Computed values

At the PBE level, a nanosheet of In₄TeS₃ (+2% biaxial strain in its plane) shows a mean distance to the closest neighbouring atom of 2.614 Å, an out-of-plane distance between the outermost atoms of 3.442 Å, a shortest S–neighbor distance in the first coordination shell of 2.558 Å and a largest S–ligand distance in the first coordination shell of 2.606 Å.

According to MACE-MPA-0 (machine-learned potential), monoclinic Ba₂Sc₄HfZrO₁₂ (Pm, no. 6) has a V/N of 13.1 Å³ per atom.

According to MACE-MPA-0+D3(BJ) (machine-learned potential), monoclinic HfTiO₄ (P2₁, no. 4) has a V/N of 10.6 Å³ per atom.

According to SevenNet-0 (machine-learned potential), MnP-type PtGe (Pnma, no. 62) (+1% biaxial strain in the (001) plane, other dimensions held) has an E_strain of 2.475 meV per atom and an average in-plane stress (σ_xx + σ_yy)/2 (tensile > 0) of 2.274 GPa.

According to PBE, hexagonal Mn₃Fe₃GaBi (P6̄m2, no. 187) (-2% uniaxial strain along [0001]) has a magnetization M of 1.42 μB/atom.

At the Stillinger-Weber (force field) level, cubic HgSe (F4̄3m, no. 216) (on the lattice of HgS) shows a polycrystalline longitudinal sound velocity of 3.251 km s⁻¹, a transverse acoustic velocity v_T in polycrystalline form of 1.434 km s⁻¹ and a Debye temperature from elastic constants of 164.5 K. In experiments on unstrained HgSe (zinc blende, F-43m), the Debye temperature is 152 K (from elastic constants).

At the LDA level, tetragonal CrS₂ (I4̄2d, no. 122) shows a ΔH_f of -0.45 eV per atom.

According to r²SCAN+rVV10, monoclinic WMo₃O₁₂ (Pm, no. 6) (-1.2% biaxial strain in the (001) plane) has a calculated direct band gap of 2.441 eV.

At the WC level, monoclinic SnSi₄ (Cm, no. 8) (+1% biaxial strain in the (010) plane, other dimensions held) shows an E_strain of 2.692 meV per atom and an average in-plane stress (σ_xx + σ_yy)/2 (tensile > 0) of 1.842 GPa.

According to LDA, orthorhombic CrO₃ (Ama2, no. 40) (+1.6% biaxial strain in the (010) plane, other dimensions held) has a calculated direct band gap of 2.026 eV. Measurements on unstrained CrO3 (Ama2) find an optical gap of 2.0 eV.

According to PBEsol, monoclinic GeCSe₄ (C2/m, no. 12) has a lowest q = 0 optical phonon frequency ν_opt (minus sign if imaginary) of -104.6 1/cm.

According to RPBE, monoclinic InAsAlN₃ (P2₁, no. 4) has a directional harmonic mean hole mass ⟨1/m_h*⟩⁻¹ of 1.677 m_0.